DFT results

* 8-formula-unit BaTiO3 perovskite supercell with 1 Sr substituted for Ba and 1 Zr for Ti, one quasi-random cell, stress-free, space group R3m: r2SCAN+rVV10 (remark: not checked against measurements) effective coordination number (ECoN) of Sr 11.4, max. Sr displacement from ideal site 0.18 Å, average Ti bond length 1.944 Å, minimum Ti bond distance d_min 1.862 Å, effective coordination number (ECoN) of Ti 5.1, max. Ti displacement from ideal site 0.20 Å
* polar orthorhombic (Pca21) Hf0.5Zr0.5O2 with Sr on 3.12% of the cation sites and W on 3.12% of the cation sites, stress-free, one quasi-random Hf15Zr15SrWO64 cell: r2SCAN+rVV10 Sr effective coordination number 6.8, average bond length of Sr 2.381 Å, Hf effective coordination number 6.7, average bond length of Hf 2.132 Å, Zr effective coordination number 6.6, average bond length of Zr 2.142 Å
* Mg-substituted rocksalt SrO (2 Mg_Sr per 16-f.u. cell), one quasi-random cell, stress-free, space group Cm: r2SCAN+rVV10 (remark: not checked against measurements) effective coordination number (ECoN) of Sr 5.9, max. Sr displacement from ideal site 0.11 Å, max. O displacement from ideal site 0.33 Å
* polar orthorhombic (Pca21) ZrO2 with Sr on 6.25% of the cation sites and W on 6.25% of the cation sites, stress-free, one quasi-random Zr28Sr2W2O64 cell: r2SCAN+rVV10 Sr effective coordination number 6.8, average bond length of Sr 2.395 Å, Zr effective coordination number 6.6, average bond length of Zr 2.143 Å, W effective coordination number 6.1, average bond length of W 1.961 Å